First-principles data

compound  case  method  remark  log10(net TOF / s⁻¹) at 150 °C, without competing reactions  log10(net TOF / s⁻¹) at 250 °C, without competing reactions  log10(net TOF / s⁻¹) at 350 °C, without competing reactions
amorphous SiO2 with 4.1 OH per nm²  reaction O-H* + RuCp2 → O-Ru(C5H5)* + CpH (RuCp2 = bis(cyclopentadienyl)ruthenium) at a full inhibitor layer of bis(dimethylamino)dimethylsilane (bound by SiMe2(NMe2)2 + H* → SiC4H12N* + C2H7N; 2.1 per nm²), 1.45 nm² cell, gas at 10 Pa  transition-state theory on ωB97M-V//r²SCAN+rVV10  not checked against measurements; an unconfirmed saddle; one patch of a glass that a learned potential made; the separated products may be too high; the slab has a lower form; with estimated vibrations  -22.5  -18.3  -15.5